AuBiOSe [#129], on the lattice of AgBiOSe; HSE12; calculated band gap 0.8 eV